DFT results

triclinic SrAg2GeS3Se (P1), As_S center (site 3 of 3), substituted fraction x = 1/12 / PET-OMat-S+D3(BJ) (machine-learned potential) / ΔE_sub: 1.66 eV
orthorhombic CdSiN2 (Pna21), P_N center (site 2 of 2), substituted fraction x = 1/16 / optB86b-vdW (remark: doubtful: it includes the strain energy of another functional's geometry) / ΔE_sub: 2.25 eV
tetragonal silver indium telluride (AgInTe2) (I-42d), Re_Ag center, substituted fraction x = 1/10 / DFT-r2SCAN / ΔE_sub: 3.99 eV
HfZr3S7Se (P3m1), La substituting for Zr (site 1 of 3), 1 in 9 / HSE06+D3(BJ) (remark: doubtful: it includes the strain energy of another functional's geometry) / ΔE_sub: 1.06 eV
tetragonal ScRhAu2 (I-4m2), Pd_Au center (site 2 of 2), substituted fraction x = 1/16 / DFT-HSE06 / ΔE_sub: -0.24 eV
4H-tin disulfide, Cr_Sn center, substituted fraction x = 1/8 / DFT (LDA) (remark: doubtful: it includes the strain energy of another functional's geometry) / ΔE_sub: 0.21 eV
monoclinic Cd2Sn2P3Sb (C2), Si_P center (site 2 of 2), substituted fraction x = 1/12 / DFT-HSE06 / ΔE_sub: 1.62 eV
tetragonal CsLiHgSe2 (I-4m2), Co_Li center, substituted fraction x = 1/5 / SOGGA (remark: doubtful) / ΔE_sub: 3.51 eV
A15 niobium-tin (Pm-3n), In_Nb center, substituted fraction x = 1/24 / DFT-HSE06 / ΔE_sub: 0.16 eV
monoclinic Ba2VO4 (P21/c), Se_O center (site 3 of 4), substituted fraction x = 1/16 / DFT-HSE06 (remark: doubtful: it includes the strain energy of another functional's geometry) / ΔE_sub: 2.82 eV
tetragonal Zr4NiCu (I422), Nb_Zr center, substituted fraction x = 1/16 / DFT-r2SCAN / ΔE_sub: 0.38 eV
tetragonal Hf5Te4 (I4/m), Mn_Hf center (13-fold site), substituted fraction x = 1/15 / optB88-vdW (remark: doubtful: it includes the strain energy of another functional's geometry) / ΔE_sub: 1.34 eV
orthorhombic SbN2F5 (Immm), C_N center, substituted fraction x = 1/8 / rVV10 / ΔE_sub: 4.33 eV
α-copper(II) orthovanadate, Al_Cu center (4-fold site), substituted fraction x = 1/6 / DFT-PBEsol / ΔE_sub: -5.39 eV
GeAs2Te4 (R-3m), Sb substituting for Ge, 1 in 4 / SG4 (remark: doubtful: it includes the strain energy of another functional's geometry) / ΔE_sub: 0.52 eV
TiAgCu4 (F-43m), Zn substituting for Cu, 1 in 16 / DFT-HSE06 / ΔE_sub: -0.32 eV